Simulation summary

G0W0 with the Bethe-Salpeter equation (from r2SCAN) run on B₂F₂O₃Sr (P2₁2₁2₁) (remark: estimated for the indirect exciton, with the direct one at 10.52 eV) finished: calculated G0W0+BSE optical gap = 9.98 eV